Computed values

SrCrN2 (space group P21/c) was studied in DFT-r2SCAN, where its magnetization M equals 0.0 μB/atom. Within DFT-r2SCAN, ZrNbCu (space group P4/nmm) is found to have an average Bader volume of Zr of 15.9 Å^3, an average Bader volume of Nb of 20.0 Å^3 and an average Bader volume of Cu of 16.6 Å^3. Cs₂AgAcI₆ (space group P-3m1) was studied in r2SCAN+rVV10, where its nearest-neighbour Ag–I distance equals 3.08 angstrom, its nearest-neighbour Ac–I distance equals 3.22 angstrom and its nearest-neighbour Cs–I distance equals 4.16 angstrom. Within DFT-r2SCAN, La₃Fe₂Ge₂N₃ (space group I4/mmm) is found to have a B_0 of 126 GPa. Within DFT-r2SCAN, Ca4Cu2Ag5 (space group P2/m) is found to have a 3d-projected local density of states at the Fermi level per eV per calcium atom of 0.32, a 3d-projected local density of states at the Fermi level per eV per copper atom of 0.056 and a 4d-projected local density of states at the Fermi level per eV per silver atom of 0.023. Bi₂Ge₃Te₆ (space group R-3m) was studied in GW (G0W0@r2SCAN), where its computed smallest direct band-gap energy E_g,dir equals 0.92 eV, its quasi-particle pole strength at the valence band top equals 0.76 and its renormalisation factor Z at the conduction-band minimum equals 0.77. Measurements on Bi2Ge3Te6 (R-3m) find a band gap of 0.24 eV (0 K). YMg₇Cu₅ (space group Imm2) was studied in DFT-r2SCAN, where its imaginary part of the interband dielectric function at 0.5 eV equals 167, its imaginary part of the interband dielectric function at 0.75 eV equals 80, its imaginary part of the interband dielectric function at 1 eV equals 41, its imaginary part of the interband dielectric function at 1.25 eV equals 22, its imaginary part of the interband dielectric function at 1.5 eV equals 15 and its imaginary part of the interband dielectric function at 2 eV equals 9.2. Within r2SCAN+rVV10, NaCuScTe₃ (space group P2₁/m) is found to have a worst-axis resistivity scaling figure of merit ρ_0 × λ of 882 ×10⁻¹⁶ Ω m². Within DFT-r2SCAN, Zr₃Ir₆Si₅ (space group Pmmn) is found to have a DOS at the Fermi level of 0.42 per eV per atom. Mg₂PdPt₆ (space group P4₂/mnm) was studied in DFT-r2SCAN, where its absorption cross section per unit volume of a small sphere in water from 400 to 700 nm equals 12 μm²/μm³ and its absorption cross section per unit volume of a small sphere in water from 700 to 1350 nm equals 3.1 μm²/μm³. Ni₃Cu₃Zn (space group P6₃/m) was studied in DFT-r2SCAN, where its atomic volume equals 11 Å³ per atom. TiNb2Si2 (space group P4/mbm) was studied in DFT-r2SCAN, where its formation enthalpy equals -0.8 eV atom⁻¹. Ca₄Pd₄Sn₃ (space group C2/c) was studied in DFT-r2SCAN, where its atomic volume equals 23 Å³ per atom. Within r2SCAN+U, UNp2O6 (space group Immm) is found to have a formation enthalpy of -3.7 eV atom⁻¹. Within r2SCAN+rVV10, C₉H₆O₇Sr (space group P-1) is found to have an average Bader volume of Sr of 17.2 Å^3, an average Bader volume of H of 3.8 Å^3, an average Bader volume of C of 8.4 Å^3 and an average Bader volume of O of 17.0 Å^3. In₂TiF₆ (space group C2/m) was studied in r2SCAN+U+rVV10, where its DOS effective mass m*_DOS (holes) equals 0.73 m_e, its effective valence band density of states (300 K) equals 1.6e+19 cm^-3 and its energy separation ΔE to the next valence band equals 2.62 eV.